Computed values

Crystal & System & Functional & Remark & Result \\
\hline
H–Hg pair (neutral atoms, isolated) & b = 0 trajectory on the lowest electronic state found, as a function of relative translational energy & scalar-relativistic PBE0 & not checked against measurements & r$_{min}$ at 1000 eV 0.2278 Å; r$_{min}$ at 3000 eV 0.1327 Å \\
Si(100)-(2×1):H with H–Si–Si–H dimers & Si atom (in SiH2; bonded to 2 H, and to 2 Si of the surface) of reacted SiH2 (inserted into a surface Si-Si bond), coverage = 0.85/nm2 & PBEsol ΔSCF on r²SCAN+rVV10 geometries & its lab check passed, but had no case like this; other products may be lower & Si 2p3/2 core ionization energy (relative to the vacuum level of the surface with no adsorbate, calibrated using one experimental peak) 104.49 eV; Si 2p3/2 CLS relative to the substrate component 0.50 eV \\
CF$_{2}$C(O)CHC(CF)O(ads) → CC(O)CHC(CF$_{2}$)O(ads) + F(ads) on the Cu(111) surface & - & RPBE//rev-vdW-DF2 & - & E$_{a}$ from the adsorbed reactant 0.65 eV \\
clean GaN(10-10), with one In atom in the nearest like top site that isn't bonded to the site & reaction Ga(CH3)3(g) → Ga(CH3)2* + CH3* (dissociative adsorption; Ga(CH3)2 goes to the N atom and CH3 to the Ga atom) at two bonded surface atoms (bare Ga and bare N), 1.32 nm² cell & r²SCAN+rVV10 & - & TS distance between the Ga and N atoms that become bonded 2.06 Å; TS distance between the C and Ga atoms that become bonded 2.84 Å; TS bond length of the Ga–C bond that is cleaved 2.08 Å; lower bound on the imaginary vibrational wavenumber of the transition state 62 cm^-1 \\
amorphous In-Zn oxide (In:Zn = 1:2) & In atom (bonded to 6 O; 3.31 Å from the defect) at an O vacancy (charge +2; the missing O was bonded to 4 In; nearest metals In at 2.4 Å, In at 2.4 Å, In at 2.5 Å, In at 2.7 Å and Zn at 3.0 Å) & HSE06 on r²SCAN geometries & such values missed their lab check, which had only other elements; a learned potential made the glass; the structure isn't a minimum in HSE06 & ¹¹⁵In nuclear quadrupole coupling constant (C_Q) 168 MHz \\
Mo(NtBu)2(NMe2)2 adsorbed on Ru(0001), with a full layer of H in fcc hollows & intact molecule, surface coverage 0.63 nm^-2 & r²SCAN+rVV10 & at best metastable, as a reacted form is lower in r2SCAN+rVV10 & net charge of the adsorbed species by Bader partitioning 0.10 e; Φ(with adsorbate) − Φ(without adsorbate) -0.84 eV \\
gas-phase reaction V(NEtMe)4 + HF → VF(NEtMe)3 + HNEtMe & - & transition-state theory on PBE0-D3(BJ) & not checked against measurements; the reactants first form a complex; the barrier from the reactants' complex may be much higher & log10 of the reaction frequency per molecule (s⁻¹) in 100 Pa of co-reactant at 200 °C 5.4; log10 of the reaction frequency per molecule (s⁻¹) in 100 Pa of co-reactant at 300 °C 4.7; log10 of the reaction frequency per molecule (s⁻¹) in 100 Pa of co-reactant at 400 °C 4.3 \\
monoclinic HfO$_{2}$(-111) hydroxylated to 2.3 bridged and 2.3 terminal OH groups/nm² & N atom (bonded to 2 C and Si; one of 2 alike) of intact adsorbed SiH(NMe2)3, coverage = 0.76/nm2 & r²SCAN ΔSCF on r²SCAN+rVV10 geometries & not checked against measurements & ΔBE(N 1s) vs. N bonded to 2 C and Si in SiH(NMe2)3(g) 0.06 eV; N 1s XPS binding energy shift due to initial-state effects, relative to N attached to 2 C and Si in 3DMAS vapor 1.00 eV; final-state (screening) part of the N 1s shift (relative to N bonded to 2 C and Si in gaseous SiH(NMe2)3) -0.94 eV \\
wurtzite AlN with an In cation site fraction of 8.33% and every dopant column along c fully occupied & supercell of Al$_{44}$In$_{4}$N$_{48}$, σ$_{ij}$ = 0 for all components & r2SCAN & - & longitudinal sound velocity v$_{33}$^D 10.34 km s⁻¹ \\
N_i at the NiAl(110)/Ru(0001) CSL interface & Γ = 1/0.93 atoms/nm², 8:15 interface supercell, twisted by 30°, Ru lattice strained -0.2% and -2.2% & RPBE & the same calculation in r2SCAN missed its lab check; an idealized interface, with no sites tried inside the Ru; the conductor would break within itself first & Rice-Wang change in work of separation per solute atom, solute on the Ru fracture surface (negative if embrittling) -1.52 eV \\
CH$_{2}$C(OH)CHCO(ads) → CH$_{2}$C(O)CHCO(ads) + H(ads) on the Rh(111) surface & - & rev-vdW-DF2 & this method missed its lab check & E$_{a}$ from the adsorbed reactant 0.58 eV; transition-state energy relative to the gas-phase reactant -2.49 eV \\
gas-phase reaction AlCl(OiPr)2 → Al(OiPr)2 + Cl & - & a collision-limit estimate on r²SCAN-D4//PBE0-D3(BJ) & not checked against measurements & log₁₀ of the upper-bound high-pressure-limit rate coefficient in s⁻¹ at 200 °C -36.7; log₁₀ of the upper-bound high-pressure-limit rate coefficient in s⁻¹ at 300 °C -27.2; log₁₀ of the upper-bound high-pressure-limit rate coefficient in s⁻¹ at 400 °C -20.6 \\